Within r2SCAN+SOC, Mg2ZnSSe2 (space group Imm2) is found to have a formation energy of -1.3 eV/atom. SrHfAu₂ intermetallic (space group P4/mmm, #123) was studied in RPA@r2SCAN, where its formation energy equals -0.5 eV/atom. VMnIrNi intermetallic (space group Pmmm, #47) (uniaxially strained by +2% along [100], zero transverse strain) was studied in optB88-vdW (remark: doubtful), where its net magnetic moment equals 0.5 μB/atom. V₂IrC (vanadium iridium carbide) (space group R3m, #160) (ε_[112̄0] = -0.5%, uniaxial) was studied in r2SCAN, where its lattice constant a equals 2.834 Å, its lattice constant c equals 19.65 Å, its density equals 11.20 g/cm³, its mean distance to the nearest neighbour equals 2.158 Å, its shortest distance from Ir to its first shell of neighbours equals 2.662 Å and its longest distance from Ir to its first shell of neighbours equals 2.834 Å.